SmMo2O7F in P2/c; r2SCAN meta-GGA; formation energy -2.69 eV atom⁻¹
Ru2AlGe in P4/mmm; r2SCAN meta-GGA; formation energy -0.52 eV atom⁻¹
Rb2TeO3 in P-3; r2SCAN meta-GGA; formation energy -1.61 eV atom⁻¹
Na3PuTi2Te6 in C2/m; r2SCAN+rVV10; formation energy -1.09 eV atom⁻¹
Ca2PdAl3 in P63/mmc; r2SCAN meta-GGA; formation energy -0.60 eV atom⁻¹
CsCuAl2Br8 in P-3; r2SCAN+rVV10; formation energy -1.27 eV atom⁻¹
Hf2Mo in I4/mmm; r2SCAN meta-GGA; formation energy 0.00 eV atom⁻¹
RbAgNpTe3 in Cmcm; r2SCAN+rVV10; formation energy -1.00 eV atom⁻¹